Calculated properties

With DFT-PBEsol, we obtain for LaNi2B2C in I4/mmm a density of states within about 0.2 eV of the Fermi energy of 0.368 states/eV per atom, a direction-averaged ωp of 4.723 eV, a basal-plane Drude plasma energy ħω_p of 5.061 eV, a Drude ħω_p (c-axis component) of 3.962 eV, a ρ × λ (directional average) of 11.69 10⁻¹⁶ Ω m² and a resistivity–mean free path product in the basal plane of 9.828 10⁻¹⁶ Ω m².
With DFT-PBEsol, we obtain for a sheet of HfSeTe a lattice parameter a of 3.797 Å, a ⟨dNN⟩ of 2.721 Å and a geometric thickness (center to center of the outermost atoms) of 3.339 Å.
With GFN1-xTB (tight binding), we obtain for TiGeSi4N8 in F-43m a shear modulus (VRH average) of 131.5 GPa, a Young's modulus E in the Hill approximation of 322.9 GPa, an elastic constant C11 of 348.8 GPa, an elastic constant C12 of 122.5 GPa and an elastic constant C44 of 145.4 GPa.
Calculations on AlAuCu2 in Fm-3m (at 5 GPa) with DFT-r2SCAN (remark: without LO-TO splitting) yield a highest phonon wavenumber at q = 0 (without LO–TO splitting) of 257 cm-1.
With WC, we obtain for Cd3Se2Te in P6_3mc (remark: doubtful: the gap is so narrow that the bands may be crossed or inverted) a calculated bandgap of 0.05 eV.
With PET-OMat-S (machine-learned potential), we obtain for Sb4SrZn4Zr in P2/m a lowest optical phonon frequency at Γ (imaginary shown as negative) of 26.74 cm-1.
With DFT-PBE, we obtain for Bi2O4RbTl in C2 (-1% uniaxial strain along [100]) (remark: doubtful: the k-points may have missed a band edge, or a crossing of bands) an effective mass of electrons of 0.68 m_e.
With DFT-PBE, we obtain for L10 NiFe in P4/mmm (+0.75% uniaxial strain along [001]) an average Poisson strain of -0.230 %.
Calculations on AgCu7O4 in P2/m with DFT-r2SCAN yield an effective mass of electrons of 2.66 m_e.
Calculations on Mo2SeTe3 in P3m1 (+2% uniaxial strain along [11-20]) with PET-MAD-S 1.6+D3(BJ) (machine-learned potential) yield an energy difference ΔE with respect to the unstrained lattice of 3.986 meV atom⁻¹ and a uniaxial normal stress (compression negative) of 2.609 GPa.
Calculations on zinc-blende GaSb in F-43m (at 3 GPa) with PBE0@PBE yield a calculated lowest direct bandgap of 1.816 eV. As measured, GaSb (F-43m) at ambient pressure has a band gap of 0.73 eV (298 K).
Calculations on ordered Ta0.5Nb0.5As in Imm2 (+1% biaxial strain in the (001) plane) with PET-OMat-S (machine-learned potential) yield an average volume per atom of 17.9 Å3/atom.
With Tersoff (force field), we obtain for Ge11Si in Cm an average volume per atom of 22.4 Å3/atom.
Calculations on chalcopyrite As2CdGe (-0.75% biaxial strain in the (001) plane) with DFT-PBEsol yield a lowest optical phonon frequency at Γ (imaginary shown as negative) of 41.24 cm-1.
With DFT-r2SCAN, we obtain for ordered W0.5Mo0.5N in P-3m1 (+1% biaxial strain in the (11-20) plane) a lattice parameter a of 2.863 Å, a lattice parameter c of 17.38 Å, a theoretical density of 12.54 g cm⁻³, a ⟨dNN⟩ of 2.179 Å, a shortest bond length from N to its first coordination sphere of 2.171 Å and a d_max from N to its first coordination shell of 2.217 Å.
With GW (G₀W₀@PBE), we obtain for cinnabar-type HgSe (+0.75% biaxial strain in the (0001) plane) a calculated lowest direct bandgap of 1.233 eV. Experimentally, unstrained HgSe (F-43m) has a band gap of 0.0 eV (zero-gap material).